Calculated properties

At the DFT-PBEsol level, a neutral vacancy on the Li sublattice (site 6 of 6) in Li6CuB4O10 in P1 (42-atom simulation cell) shows a net spin moment of the cell of 1 μB and a largest spin moment on one atom of 0.595 μB. According to vdW-DF3-opt1, SrPbZr3O8 in Cm has a mean electron mass of 1.73 m_e. According to MACE-MPA-0 (machine-learned potential), Co2CuSn4 in R-3m has an energy of formation of -0.04 eV/atom. According to DFT-HSE06, the (101) facet of Ti4Rh5Al in P4/mmm (8.6 Å thick film) has a density of states within about 0.2 eV of the Fermi level of 0.396 states/eV per atom. According to DFT-r2SCAN, the (001) facet of LaFeSi2 in Cmcm (4.0 Å thick film) (remark: doubtful: it includes the strain energy of another functional's geometry) has a surface energy of 1.34 J/m2. At the DFT-r2SCAN level, the (11-20) facet of Hf2CSe in R3m (5.1 Å thick film) shows an ionization energy of 3.72 eV. At the HISS+SOC level, the (100) surface of ZrNiCuSi2 in I-4m2 (3.7 Å film) shows a density of states within about 0.2 eV of the Fermi level of 0.266 states/eV per atom. According to DFT (LDA), the (11-20) facet of Cd3Hg2STe4 in R3m (9.0 Å thick film) has an ionization energy of 5.38 eV.